DFT results

compound; space group; theory; mean atomic volume [Å³/atom]
orthorhombic Nb3N; Cmcm; r2SCAN meta-GGA; 15.0
triclinic La3MoAs5; P1; r²SCAN+rVV10; 25.4